triclinic Mg7GeSb8F40 (space group P1, no. 1) was studied in DFT-r2SCAN, where its G equals 23 GPa and its elastic modulus equals 58 GPa. cubic ordered In0.75Al0.25Sb (space group P-43m, no. 215) was studied in a fit to the RPA's screening (on r2SCAN's bands), where its reciprocal screening length equals 1.11 Å⁻¹. Zn8Ga15TiO32 (space group R-3m) was studied in r2SCANh (remark: the magnetic order is undecided), where its net magnetic moment μ equals 0.02 Bohr magnetons per atom. Sr11Cu12MgSc12Se36 (space group Imm2) was studied in DFT-r2SCAN, where its density ρ equals 5.24 g/cm3, its formation energy ΔEcp relative to the most competing phases equals 12 meV atom⁻¹ and its energy of cohesion equals 4.53 eV per atom. Within r2SCAN+rVV10, LaMg2Bi2 (space group P-3m1) is found to have a bulk modulus B0 of 47 GPa. Within DFT-r2SCAN, orthorhombic LiNdTi2O6 (space group Pmc21, no. 26) is found to have a density ρ of 5.07 g/cm3 and a formation energy ΔEcp relative to the most competing phases of 13 meV atom⁻¹. monoclinic KTlS (space group P21/m, no. 11) was studied in r2SCAN+rVV10, where its average volume per atom equals 30.7 Å³ per atom. Within r2SCAN+rVV10, the (120) facet of orthorhombic Zr2Al3 (space group Fdd2, no. 43) is found to have a surface energy γ of 2.01 J/m^2. Within DFT-r2SCAN, a neutral Se vacancy in ZrAsSe (space group Immm) (Se-rich) is found to have an E_f of 2.68 eV. monoclinic Mn5O8 (space group C2/m, no. 12) was studied in r2SCANh, where its ΔEf equals -2.04 eV per atom. The neutral S vacancy in orthorhombic ordered TlTe0.5S1.5 (space group Pnma, no. 62) was studied in DFT-r2SCAN, where its change in total cell magnetization due to one vacancy equals 0.00 μB. triclinic TaTe2Cl6 (space group P-1, no. 2) was studied in HSE06 with spin-orbit coupling, where its calculated energy band gap equals 1.33 eV.